DFT results

* ordered CoSi₀.₂₅Ge₀.₇₅ [R3]: PET-OMat-S (machine-learned potential) (remark: without LO-TO splitting) highest zone-center phonon 379 cm⁻¹
* Ni4GeSi3 [Pm]: PBEsol formation energy -0.53 eV per atom
* Sn₂Pb₃SeTe₄ [Cm]: PBEsol density 7.628 g/cm³, mean distance to the nearest neighbour 3.078 Å, lattice constant a 23.17 Å, lattice constant b 4.458 Å, lattice constant c 6.340 Å, β of the conventional cell 105.6 °
* ordered In₀.₄Ga₀.₂Al₀.₄P [R3m], uniaxially strained by +3.6% along [1-100]: r2SCAN (remark: doubtful) static dielectric constant 11.4
* ordered ZnS₀.₅Se₀.₅ [R3m], uniaxially strained by -1.2% along [0001]: SevenNet-0 (machine-learned potential) volume 21.8 Å³ per atom
* ordered Sn₀.₂₅Ge₀.₅Si₀.₂₅O₂ [C2/m], +1.5% (001) biaxial strain: PBE0@PBE computed band gap 4.60 eV
* ordered Al₀.₁₂₅In₀.₁₂₅Ga₀.₇₅Sb₀.₇₅As₀.₂₅ [Imm2], uniaxially strained by -1.6% along [010]: r2SCAN energy relative to the unstrained cell 1.874 meV/atom, uniaxial stress, positive in tension -1.370 GPa
* ordered GeZr₀.₅Ti₀.₅O₃ [Fm-3m]: PBE+U (remark: doubtful) hole mass (harmonic mean over directions) 1.624 m_e
* CoNi₃Si₈ [Cmmm], uniaxially strained by -0.8% along [010]: PET-MAD-S 1.6 (machine-learned potential) energy relative to the unstrained cell 0.466 meV/atom, uniaxial stress, positive in tension -1.477 GPa
* Ti₄AlN₃ [P6₃/mmc]: PBE computed band gap 0.00 eV; vs expt.: band gap = 0 eV (a metal, no gap)
* CdSnO₂ [P4mm]: LDA formation energy -1.29 eV per atom
* Mo [Im-3m]: optB88-vdW density of states within about 0.2 eV of the Fermi level 0.627 states/eV per atom, mean Fermi velocity 8.231 10⁵ m/s
* Ti₃Sn [Pm-3m]: SevenNet-l3i5 (machine-learned potential) (remark: without LO-TO splitting) highest zone-center phonon 187 cm⁻¹
* LiAgAu2Br8 [P-1]: PBE+D3(BJ) hole mass (harmonic mean over directions) 1.729 m_e
* MoSSe, sheet, +6% biaxial strain in its plane: LDA (remark: doubtful) electron affinity 5.02 eV
* TaRuCoAl [P4mm], (001)-plane biaxial strain: +1.5%, cell clamped out of plane: PET-OMAD-S (machine-learned potential) energy relative to the unstrained cell 9.571 meV/atom, mean in-plane stress, positive in tension 7.230 GPa